WSe2, two-dimensional (2D) nanosheet
functional: PBEsol
remark: without LO-TO splitting
highest optical phonon frequency at Γ: 309 cm-1